compound & space group & system & functional & remark & result \\
\hline
bare W(110) & - & reaction [C4H7O]* + Ru(tmm)(CO)3 → [C4H7O]Ru(tmm)(CO)2* + CO (Ru(tmm)(CO)3 = tricarbonyl(trimethylenemethane)ruthenium) at a full inhibitor layer of butanal (bound by butanal → C4H7O* + ½ H2; 4.0 per nm²), 1.48 nm² cell, gas at 10 Pa & transition-state theory on rev-vdW-DF2//r2SCAN+rVV10 & not checked against measurements; from a constrained structure, not a true saddle; the final products' energy is unknown; with estimated vibrations & log10 of the site-normalised net rate (s⁻¹) at 150 °C, parallel reactions not considered -36.0; log10 of the site-normalised net rate (s⁻¹) at 250 °C, parallel reactions not considered -29.8; log10 of the site-normalised net rate (s⁻¹) at 350 °C, parallel reactions not considered -25.5 \\
gaseous Ti(C2H5)Cl3 & - & - & ωB97X-D3(BJ) & - & net dipole moment 2.26 D \\
antipolar Pbca phase of ZrO2 with 12.5% Ti substitution on the cation sublattice & - & fully relaxed, single Zr28Ti4O64 SQS & r2SCAN+rVV10 & - & V/N_cation 32.90 Å^3 \\
amorphous Ga-Zn oxide (Ga:Zn = 2:1) & - & Zn atom (bonded to 5 O at 1.99 to 2.17 Å), defect-free, quenched sample 2 & HSE06 on r2SCAN geometries & such values missed their lab check; a learned potential made the glass; the sign means little, as η is near 1 & ⁶⁷Zn quadrupole coupling constant (C_Q) -15.7 MHz \\
gaseous TiOCl & - & name: chlorooxotitanium & ωB97M-V//ωB97X-D3(BJ) & - & titanium 4s content of the orbital containing the added electron in the relaxed negative ion 60 %; titanium 3d content of the orbital containing the added electron in the relaxed negative ion 18 %; contribution from outside the free atoms' occupied shells to the extra electron's orbital in the optimised anion 18 %; r.m.s. radius of the attached electron's orbital in the geometry-optimised anion 2.2 Å \\
amorphous Ta2O5 with 4.7 OH per nm² & - & reaction Hf(NO3)4 → Hf(NO3)3* + NO3* (with one of the surface's OH pulled off it and onto the Hf), 1.27 nm² cell, gas at 10 Pa & transition-state theory on ωB97M-V//r2SCAN+rVV10 & r2SCAN+rVV10 missed its lab check on sticking probabilities; one patch of a glass that a learned potential made; the product can fall back, so it assumes a further step that takes 1 s; the slab has a lower form; with estimated vibrations & log10 of the site-normalised net rate (s⁻¹) at 150 °C, parallel reactions not considered -6.4; log10 of the site-normalised net rate (s⁻¹) at 250 °C, parallel reactions not considered -5.1; log10 of the site-normalised net rate (s⁻¹) at 350 °C, parallel reactions not considered -4.2; log10 of the site-normalised net rate (s⁻¹) at 450 °C, parallel reactions not considered -3.7 \\
β-Si3N4(0001) with 6.0 NH2 and 6.0 NH per nm² & - & etch step (*N)2(*NH)SiH + H2O(g) → (*N)2SiH(OH)···*NH2 (H2O adding across the Si-N back bond (to *NH)), 1.50 nm² cell & HSE06-D3(BJ)//r2SCAN+rVV10 with a ωB97M-V cluster correction & not checked against measurements & binding energy of the reactant to the surface (negative if bound) -0.41 eV; E(product) − E(separated reactants) 0.50 eV \\
wurtzite AlN with Ca on 16.7% of the cation sites and Ti on 16.7% of the cation sites & - & stress-free, one quasi-random Al32Ca8Ti8N48 cell & r²SCAN & not checked against measurements & a-axis length 3.254 Å; lattice constant c 5.110 Å \\
the Σ3 (33-1)/(1 1 13)[1-10] asymmetric tilt grain boundary in fcc Al & - & - & GGA-PBEsol & the same calculation in r2SCAN missed its lab check; a lower structure may exist & grain boundary energy 0.357 J/m² \\
cyclo[C(CH2CH3)(SiH3)CHCHCHCH]* → EtCp* + SiH3* on Ni/Si-terminated NiSi(111) & - & - & optB88-vdW//rev-vdW-DF2 & the same calculation in rev-vdW-DF2 missed its lab check; a much lower path may exist; only an estimate, as no saddle converged & E_TS − E_IS, with the adsorbed reactant as initial state 1.49 eV; E_TS relative to the gas-phase reactant -0.22 eV \\
amorphous SiO2 film surface with an areal OH density of 4.1/nm² & - & reaction [C2H3O2]* + Ru(dmbd)(CO)3 → [C2H3O2]Ru(dmbd)(CO)2* + CO (Ru(dmbd)(CO)3 = tricarbonyl(2,3-dimethylbutadiene)ruthenium) at a full inhibitor layer of acetic acid (bound by AcOH + OH* → C2H3O2* + H2O; 3.4 per nm²), A = 1.45 nm², P = 10 Pa & transition-state theory on optB88-vdW//r2SCAN+rVV10 & not checked against measurements; an unconfirmed saddle; one patch of a glass that a learned potential made; the slab has a lower form; with estimated vibrations & Arrhenius activation energy of the reaction from the adsorbed state at 250 °C 1.59 eV; decadic logarithm of the rate coefficient in s⁻¹ for reaction out of the adsorbed state at 250 °C -1.2; log10 of the reverse rate constant in s⁻¹ at 250 °C 9.0; log10 of the reaction probability at 250 °C -11.5 \\
wurtzite ZnO & P63mc & Ti migration by the vacancy mechanism, path: the lowest for long-range travel within one plane, on Zn's site, paired with a vacancy of Zn, charge 0 & r²SCAN & not checked against measurements & migration energy ΔE_m 1.48 eV \\
loss of one H atom from adsorbed CH2CH(CH2)O to the Rh(211) surface, leaving CH2CH(CH)O* and H* & - & - & rev-vdW-DF2 & this method missed its lab check & E_TS − E_IS, with the adsorbed reactant as initial state 0.31 eV \\
zinc-blende InP & F-43m & Ta on In's site, charge +2 & HSE & from a small supercell, whose images affect the defect strongly & on-site IFC of Ta (isotropic) 18.3 eV/Å² \\
aqueous-phase acidic Si–F hydrolysis with H3O⁺ in a SiH2(SiH3)–F cluster representing silicon after halogen etching & - & plus 3 explicit H2O, etchant conc. 1 M, proceeding associatively & r2SCAN-D4/SMD//B3LYP-D4 & this method missed its lab check; the change with temperature is unreliable; probably too high, as the hydronium must stay beside the bond & log10 of the reaction rate per bond in 1/s from the Eyring equation at 80 °C with 1 M etchant 1.0; log10 of the reaction rate per bond in 1/s from the Eyring equation at 160 °C with 1 M etchant 1.7 \\
Kr + Xe system (two neutral atoms in free space) & - & lowest electronic state found, head-on collision, vs. center-of-mass energy & scalar-relativistic r2SCAN & this method missed its lab check on noble gases' repulsion below 80 eV & minimum interatomic separation R_min in a collision at 1 eV 2.841 Å; minimum interatomic separation R_min in a collision at 3 eV 2.487 Å; minimum interatomic separation R_min in a collision at 10 eV 2.070 Å; minimum interatomic separation R_min in a collision at 30 eV 1.672 Å; minimum interatomic separation R_min in a collision at 100 eV 1.273 Å; minimum interatomic separation R_min in a collision at 300 eV 0.962 Å \\